Computed values

According to r²SCAN, RuCrBa<sub>2</sub>O<sub>6</sub> (No. 166) has a shear modulus G of 63 GPa and a Young's modulus E of 163 GPa.
According to r²SCAN+rVV10, Ag2ZnPtS4 (P21/c) has a net spin moment of 0.00 μ_B/atom.
At the r²SCAN+rVV10 level, InAlSe2S (P3m1) shows a ΔH<sub>f</sub> of -0.85 eV/atom.
According to r²SCAN, RhBa<sub>3</sub>As<sub>3</sub> (No. 63) has a ρ of 5.77 g cm⁻³, a decomposition energy (negative if stable) of 248 meV/atom, an atomization energy per atom of 3.84 eV/atom and a density of states at the Fermi level of 0.41 per eV per atom.
According to r²SCAN+rVV10, MoNbZrS<sub>5</sub> (No. 63) has a cell volume per atom of 18.6 A^3/atom.
According to diffusion Monte Carlo on cohesion (with LDA's fixed nodes), beta-SiC has a diffusion Monte Carlo cohesive energy of 6.49 eV/atom. In experiments on it, the cohesive energy is 6.15 eV per atom (zincblende).
At the r²SCAN level, Ba3RuO5 (C2/m) (remark: the magnetic order is undecided) shows a largest atom-resolved magnetic moment of 1.09 μB, a saturation magnetic polarisation J<sub>s</sub> of 0.16 T, an abs((N_↑ − N_↓)/(N_↑ + N_↓)) at E<sub>F</sub> of 100 % and a magnetic energy difference ΔE = E<sub>other</sub> − E<sub>FM</sub> (lowest-energy other order) of 0.0 meV per magnetic atom.
At the r²SCAN level, Ru<sub>2</sub>MgTe<sub>5</sub> (No. 14) (nonmagnetic calculation) shows a cell volume per atom of 24.8 A^3/atom.